{"compound": "orthorhombic Hf2BC", "space_group": "Amm2, orthorhombic", "method": "HSE06", "bulk modulus [GPa]": 217}
{"compound": "cubic Ti3In", "space_group": "Pm-3m, cubic", "method": "r²SCAN", "volume per atom [Å^3/atom]": 17.9}
{"compound": "monoclinic CsBeBr3", "space_group": "C2/m, monoclinic", "method": "PBEsol", "low-frequency dielectric constant": 6.0}
{"compound": "orthorhombic Sn3SiGe4", "space_group": "Pmm2, orthorhombic", "method": "r²SCAN", "lowest zone-center optical phonon frequency (negative if imaginary) [cm-1]": 42.91}